{"compound": "YPd7Ge2", "space_group": "I4/mmm", "method": "r2SCAN meta-GGA", "unscreened plasma energy of the conduction electrons [eV]": 4.04, "smallest principal Drude plasma energy ħω_p [eV]": 3.88, "solar-weighted absorptance of an optically thick sample [%]": 45, "daylight transmission at 10 nm thickness [%]": 20, "spectral width of the indefinite-permittivity range [eV]": 0.00, "⟨ε2^inter⟩ (800–2500 nm)": 25}
{"compound": "PdZnAl", "space_group": "I4mm", "method": "r2SCAN meta-GGA", "unscreened plasma energy of the conduction electrons [eV]": 6.90, "smallest principal Drude plasma energy ħω_p [eV]": 5.79, "position of the lowest plasmon resonance [eV]": 16.10, "plasmonic figure of merit −ε′/ε″ at 633 nm": 0.38, "solar-weighted absorptance of an optically thick sample [%]": 36, "daylight transmission at 10 nm thickness [%]": 29}
{"compound": "Sc6ZnP2Se3", "space_group": "C2/m", "method": "r2SCAN meta-GGA", "unscreened plasma energy of the conduction electrons [eV]": 2.42, "smallest principal Drude plasma energy ħω_p [eV]": 2.05, "position of the lowest plasmon resonance [eV]": 17.65, "solar-weighted absorptance of an optically thick sample [%]": 55, "daylight transmission at 10 nm thickness [%]": 52, "spectral width of the indefinite-permittivity range [eV]": 0.00}
{"compound": "HfRuIr2", "space_group": "P4/mmm", "method": "r2SCAN meta-GGA", "unscreened plasma energy of the conduction electrons [eV]": 6.76, "position of the lowest plasmon resonance [eV]": 13.92, "plasmonic figure of merit −ε′/ε″ at 633 nm": 0.29, "solar-weighted absorptance of an optically thick sample [%]": 35, "daylight transmission at 10 nm thickness [%]": 23, "spectral width of the indefinite-permittivity range [eV]": 0.00}
{"compound": "AgAu4Zn", "space_group": "C2/m", "method": "r2SCAN meta-GGA", "unscreened plasma energy of the conduction electrons [eV]": 8.13, "smallest principal Drude plasma energy ħω_p [eV]": 7.96, "plasmonic figure of merit −ε′/ε″ at 633 nm": 4.0, "solar-weighted absorptance of an optically thick sample [%]": 18, "daylight transmission at 10 nm thickness [%]": 56, "spectral width of the indefinite-permittivity range [eV]": 0.00}
{"compound": "Hf3NbC4", "space_group": "R-3m", "method": "r2SCAN meta-GGA", "unscreened plasma energy of the conduction electrons [eV]": 4.33, "smallest principal Drude plasma energy ħω_p [eV]": 4.06, "position of the lowest plasmon resonance [eV]": 21.88, "solar-weighted absorptance of an optically thick sample [%]": 53, "daylight transmission at 10 nm thickness [%]": 34, "spectral width of the indefinite-permittivity range [eV]": 0.00}
{"compound": "MgGa3", "space_group": "Pmm2", "method": "r2SCAN meta-GGA", "unscreened plasma energy of the conduction electrons [eV]": 9.86, "smallest principal Drude plasma energy ħω_p [eV]": 8.76, "position of the lowest plasmon resonance [eV]": 13.43, "plasmonic figure of merit −ε′/ε″ at 633 nm": 2.0, "solar-weighted absorptance of an optically thick sample [%]": 11, "daylight transmission at 10 nm thickness [%]": 10}
{"compound": "ThMgGe2", "space_group": "I4/mmm", "method": "r2SCAN meta-GGA", "unscreened plasma energy of the conduction electrons [eV]": 2.18, "smallest principal Drude plasma energy ħω_p [eV]": 0.92, "position of the lowest plasmon resonance [eV]": 14.68, "solar-weighted absorptance of an optically thick sample [%]": 45, "daylight transmission at 10 nm thickness [%]": 19, "spectral width of the indefinite-permittivity range [eV]": 0.00}
{"compound": "Ba3Ag2In", "space_group": "Cmmm", "method": "r2SCAN meta-GGA", "unscreened plasma energy of the conduction electrons [eV]": 3.29, "smallest principal Drude plasma energy ħω_p [eV]": 2.65, "position of the lowest plasmon resonance [eV]": 6.63, "plasmonic figure of merit −ε′/ε″ at 633 nm": 0.14, "solar-weighted absorptance of an optically thick sample [%]": 45, "daylight transmission at 10 nm thickness [%]": 44}
{"compound": "MoRuP", "space_group": "Pnma", "method": "r2SCAN meta-GGA", "unscreened plasma energy of the conduction electrons [eV]": 2.17, "smallest principal Drude plasma energy ħω_p [eV]": 1.98, "solar-weighted absorptance of an optically thick sample [%]": 42, "daylight transmission at 10 nm thickness [%]": 13, "⟨ε2^inter⟩ (800–2500 nm)": 34}
{"compound": "Ba3LaZn4", "space_group": "P4/mmm", "method": "r2SCAN meta-GGA", "unscreened plasma energy of the conduction electrons [eV]": 3.86, "smallest principal Drude plasma energy ħω_p [eV]": 2.86, "position of the lowest plasmon resonance [eV]": 8.72, "plasmonic figure of merit −ε′/ε″ at 633 nm": 0.42, "solar-weighted absorptance of an optically thick sample [%]": 37, "daylight transmission at 10 nm thickness [%]": 33}
{"compound": "CaMg2Zn3", "space_group": "P63/mmc", "method": "r2SCAN meta-GGA", "unscreened plasma energy of the conduction electrons [eV]": 5.27, "smallest principal Drude plasma energy ħω_p [eV]": 5.05, "position of the lowest plasmon resonance [eV]": 11.32, "plasmonic figure of merit −ε′/ε″ at 633 nm": 1.1, "solar-weighted absorptance of an optically thick sample [%]": 23, "daylight transmission at 10 nm thickness [%]": 19}